{"formula": "K2Sc2PaS6", "sg": "C2/m", "xc": "r²SCAN+rVV10 shifted to the HSE06 gap", "computed energy difference ΔE (absorption onset minus band gap) [eV]": 0.02, "E_onset (direct absorption, α = 10/μm) [eV]": 1.83, "direct-transition absorption coefficient α(589 nm) [per μm]": 2.8, "ideal solar cell efficiency for a 0.5 μm thick absorber with direct absorption only [%]": 25.9}
{"formula": "uzonite (As₄S₅)", "xc": "r²SCAN+rVV10 shifted to the HSE06 gap", "computed energy difference ΔE (absorption onset minus band gap) [eV]": 0.28, "E_onset (direct absorption, α = 10/μm) [eV]": 3.23, "direct-transition absorption coefficient α(589 nm) [per μm]": 0.00, "ideal solar cell efficiency for a 0.5 μm thick absorber with direct absorption only [%]": 6.1}
{"formula": "Rb₂Ag₄S₃", "sg": "C2/m", "xc": "r²SCAN shifted to the HSE06 gap", "computed energy difference ΔE (absorption onset minus band gap) [eV]": 0.03, "E_onset (direct absorption, α = 10/μm) [eV]": 2.45, "direct-transition absorption coefficient α(589 nm) [per μm]": 8.2, "ideal solar cell efficiency for a 0.5 μm thick absorber with direct absorption only [%]": 28.1}
{"formula": "BaPH", "sg": "R3m", "xc": "r²SCAN shifted to the HSE06 gap", "computed energy difference ΔE (absorption onset minus band gap) [eV]": 0.48, "E_onset (direct absorption, α = 10/μm) [eV]": 2.30, "direct-transition absorption coefficient α(589 nm) [per μm]": 6.1, "ideal solar cell efficiency for a 0.5 μm thick absorber with direct absorption only [%]": 16.3}
{"formula": "BiSiTe₃", "sg": "R3̄", "xc": "r²SCAN shifted to the HSE06 gap + SOC", "computed energy difference ΔE (absorption onset minus band gap) [eV]": 0.19, "E_onset (direct absorption, α = 10/μm) [eV]": 1.34, "direct-transition absorption coefficient α(589 nm) [per μm]": 45, "ideal solar cell efficiency for a 0.5 μm thick absorber with direct absorption only [%]": 12.8}
{"formula": "CoGa₂GeO₆", "sg": "C2/c", "xc": "r²SCAN+U shifted to the HSE06 gap", "computed energy difference ΔE (absorption onset minus band gap) [eV]": 1.15, "E_onset (direct absorption, α = 10/μm) [eV]": 5.05, "direct-transition absorption coefficient α(589 nm) [per μm]": 0.00, "ideal solar cell efficiency for a 0.5 μm thick absorber with direct absorption only [%]": 1.0}
{"formula": "GdAg₂FeO₄", "sg": "P3̄m1", "xc": "r²SCAN+U shifted to the HSE06 gap", "computed energy difference ΔE (absorption onset minus band gap) [eV]": 0.03, "E_onset (direct absorption, α = 10/μm) [eV]": 3.26, "direct-transition absorption coefficient α(589 nm) [per μm]": 0.00, "ideal solar cell efficiency for a 0.5 μm thick absorber with direct absorption only [%]": 13.9}
{"formula": "LiOsO3", "sg": "R-3c", "xc": "r²SCAN shifted to the HSE06 gap", "computed energy difference ΔE (absorption onset minus band gap) [eV]": 0.35, "E_onset (direct absorption, α = 10/μm) [eV]": 2.02, "direct-transition absorption coefficient α(589 nm) [per μm]": 33, "ideal solar cell efficiency for a 0.5 μm thick absorber with direct absorption only [%]": 18.0}